Simulation summary

tungsten mononitride [P6<sub>3</sub>mc, No. 186]; DFT (LDA); average DOS within approximately ±0.2 eV of the Fermi level 0.661 states/eV per atom; Fermi velocity averaged over the Fermi surface 4.032 10⁵ m/s